Simulation summary

formula, symmetry, system, functional, result
Mg-In-Bi compound Mg2In2Bi3, No. 2, -, r2SCAN+rVV10, E_f -0.08 eV atom⁻¹
Y2Ni4Ga3, Cmce, -, r²SCAN, "absorption cross section per particle volume (C_abs/V) for a small sphere immersed in water, 400 to 700 nm 19 μm²/μm³; absorption cross section per particle volume (C_abs/V) for a small sphere immersed in water, 700 to 1350 nm 5.3 μm²/μm³"
RhAuGe2 (rhodium gold germanide), No. 166, -, r²SCAN, number of electrons in occupied 4p states per Ge atom 2.6; mean energy of the filled germanium 4p states measured from the Fermi level -3.98 eV
KCuRhBr6 (potassium copper rhodium bromide), No. 5, -, r2SCAN+rVV10, saturation magnetisation μ_0M_s 0.044 T
Ti4CN3, No. 13, -, r²SCAN, imaginary part of the dielectric constant due to interband transitions at 0.5 eV 128; imaginary part of the dielectric constant due to interband transitions at 0.75 eV 44; imaginary part of the dielectric constant due to interband transitions at 1 eV 17; imaginary part of the dielectric constant due to interband transitions at 1.25 eV 8.1; imaginary part of the dielectric constant due to interband transitions at 1.5 eV 4.4; imaginary part of the dielectric constant due to interband transitions at 2 eV 2.5
Sc2SnP (scandium tin phosphide), No. 63, -, r²SCAN, elastic tensor component C11 135 GPa; elastic tensor component C12 43.9 GPa; elastic tensor component C13 70.2 GPa; elastic tensor component C22 182 GPa; elastic tensor component C23 34.1 GPa; elastic tensor component C33 147 GPa
La-Ag-Al compound LaAg2Al10, No. 69, -, r²SCAN, imaginary part of the dielectric constant due to interband transitions at 3 eV 14; imaginary part of the dielectric constant due to interband transitions at 5 eV 3.7
Y-Ru-Pt compound Y5Ru2Pt, No. 140, -, r²SCAN, average volume per atom 23.8 Å³ per atom
Al3Cu2NiScY2, No. 38, -, r²SCAN, color coordinate L* 78; CIE 1976 a* coordinate 0.00; CIE b* 2; chroma C* 2
Rh3BSb, P-1, -, r²SCAN, number of electrons in occupied 4d states per Rh atom 8.3; mean energy of the filled rhodium 4d states measured from the Fermi level -2.87 eV; number of electrons in occupied 2p states per B atom 2.4; mean energy of the filled boron 2p states measured from the Fermi level -5.12 eV; number of electrons in occupied 5s states per Sb atom 1.5; mean energy of the filled antimony 5s states measured from the Fermi level -10.50 eV
Ca2IrPdP2 (calcium iridium palladium phosphide), No. 26, Ir-193 Mossbauer data, r²SCAN, Ir Mössbauer isomer shift with respect to iridium metal 0.60 mm/s
Ag-Al compound Ag4Al5, No. 12, -, r²SCAN, ωp 6.73 eV; root-mean-square Fermi velocity 9.29 ×10⁵ m/s; product of electrical resistivity ρ and carrier mean free path λ 10.7 ×10⁻¹⁶ Ω m²; minimum plasma energy ħω_p 6.09 eV; max. plasma freq. 7.29 eV; ρ0λ along the best axis 9.32 ×10⁻¹⁶ Ω m²